MACE-MPA-0 (machine-learned potential) gives AlAs₂K₂Na (space group Ibam) a formation energy of -0.58 eV/atom.